Within DFT (LDA), tetragonal PbTiO3 (P4mm) is found to have a calculated band gap of 1.74 eV.
Within DFT-HSE06, VCo3S4 (P-43m) is found to have a calculated band gap of 0.00 eV.
La6Sn2ON (Fm-3m) was studied in HSE12s, where its calculated band gap equals 0.00 eV.
Within TASK, alpha-TeO2 (P41212) is found to have a calculated band gap of 4.09 eV. Experimentally, TeO2 (P41212) has an optical gap of 3.75 eV (α).
Within DFT-HSE06, Nb2Ti2CN3 (Pm) is found to have a calculated band gap of 0.00 eV.
InAl2NAs2 (Imm2) (-2.25% biaxial strain in the (100) plane) was studied in BLYP, where its calculated band gap equals 0.22 eV.
BaLa2SnO6 (R3) (+3% uniaxial strain along [0001], other dimensions held) was studied in DFT-HSE06, where its calculated band gap equals 4.64 eV.
Within GW (G₀W₀@r2SCAN), Ti4Ni4In2BiSb (I-4) (-1.5% biaxial strain in the (001) plane, other dimensions held) is found to have a calculated band gap of 0.75 eV.
Within DFT-PBEsol, Sr3Sc2O5S (P4/mmm) (+1.5% biaxial strain in the (001) plane) is found to have a calculated band gap of 3.39 eV.
Within HLE16, Cs2KCo3Se6 (C2/m) (-1.2% biaxial strain in the (100) plane) is found to have a calculated band gap of 0.67 eV.
Within DFT-PBEsol, Cu2HgPbS4 (I-42m) (+1% biaxial strain in the (001) plane) is found to have a calculated band gap of 0.00 eV.
Pb2SnSe2Te (P3m1) was studied in evGW0@r2SCAN, where its calculated band gap equals 0.53 eV.